Q: What does DFT (r2SCAN) give for Rb2Au3Tl [Pmma]?
A: The formation energy is -0.3 eV per atom.

Task: estimate the DFT (r2SCAN) result for Li2IrSb [F-43m].
Answer: calculated Eg 0.0 eV

Task: estimate the r2SCAN+rVV10 result for Pb2PtTeO6 [R3].
Answer: average volume per atom 14 Å³/atom

Task: estimate the r2SCAN+U result for NaMnCrO4 [P4122].
Answer: formation energy -2.1 eV per atom

Q: What does r2SCAN+rVV10 give for AgSe2Br6 [P-1]?
A: The maximum magnetic moment on an individual atom is 0.17 μB, the magnetization is 0.00 T and the lowest energy among non-FM spin configurations, referenced to FM is -16 meV per magnetic atom.

Q: What does r2SCAN+D4 give for Sc2AlTe2Br5 [C2/m]?
A: The theoretical density is 4.00 g/cm^3 and the energy above the lowest-energy combination of other phases is 83 meV atom⁻¹.

Task: estimate the DFT (r2SCAN) result for CsBa2Ta3O10 [P4/mmm].
Answer: magnetization M 0.0 μ_B/atom

Q: What does DFT-PBE give for BaNi2(PO4)2 [R-3]?
A: The magnetization M is 0.0 μ_B/atom.

Task: estimate the r2SCAN+rVV10 result for Pb2LuTaO6 [I4].
Answer: theoretical density 10.24 g/cm^3, energy above the lowest-energy combination of other phases 20 meV atom⁻¹ and atomisation energy per atom 6.26 eV per atom

Task: estimate the PBEsol+DMFT at 600 K, paramagnetic result for NaMnF4 [C2/m] (double counting: following, kelvin: 600).
Answer: DMFT-calculated electronic gap of the paramagnet 3.3 eV, largest screened local moment along one axis from paramagnetic DMFT 3.9 μB and maximum root-mean-square z component of the instantaneous local moment in DMFT 3.98 μB

Q: What does r2SCAN+U give for Cs6FeMo2O10 [P-1]?
A: The magnetization M is 0.0 μ_B/atom.

Task: estimate the PET-MAD result for TaO(PO4) [P4/n] (temperature: 1200).
Answer: mean linear thermal expansion coefficient from 300 to 1200 K by molecular dynamics with a universal interatomic potential 3.5 10⁻⁶/K and difference between the highest and lowest axial thermal expansion coefficients over 300–1200 K from molecular dynamics with a universal machine-learning potential 0.2 10⁻⁶/K

Q: What does DFT (r2SCAN) give for ScCoGe2 [Immm]?
A: The calculated Eg is 0.0 eV.

Task: estimate the DFT (r2SCAN) result for Rb5Tl2In2I9 [Immm].
Answer: calculated Eg 2.8 eV

Q: What does r2SCAN+rVV10 give for CaNdAlO4 [P4/nmm]?
A: The average volume per atom is 12 Å³/atom.

Task: estimate the DFT (r2SCAN) result for Gd2Pd2Tl [P4/mbm].
Answer: G 34 GPa and Young's modulus (Y) 91 GPa

Q: What does DFT-PBE give for MnCu2 [Fd-3m]?
A: The average volume per atom is 13 Å³/atom.

Task: estimate the r2SCAN+rVV10 result for CaPdCl6 [R-3].
Answer: magnetization M 0.0 μ_B/atom

Q: What does r2SCAN+rVV10 give for BiI3 [P-31m]?
A: The theoretical density is 5.69 g/cm^3, the energy above the lowest-energy combination of other phases is -142 meV atom⁻¹ and the atomisation energy per atom is 2.24 eV per atom.
Experimentally, BiI3 (R-3) has a cohesive energy of 1.62 eV per atom (heats of formation). Experimentally, BiI3 (trigonal, D0_5 type, R-3) has a density of 5.778 g/cm³.

Task: estimate the PBE0 result for Co3F8 [P-1].
Answer: bandgap calculated with the PBE0 hybrid functional 2.98 eV

Q: What does DFT (r2SCAN) give for NaLi2AlH6 [P-1]?
A: The average volume per atom is 10 Å³/atom.

Task: estimate the DFT (r2SCAN) result for CeScPaO6 [Imm2] (no spin).
Answer: bulk modulus B 208 GPa

Task: estimate the DFT-PBE result for LaRhPd2 [P4/mmm].
Answer: magnetization M 0.0 μ_B/atom

Task: estimate the DFT (r2SCAN) result for Sc2ZnAl3 [P63/mmc].
Answer: magnetization M 0.1 μ_B/atom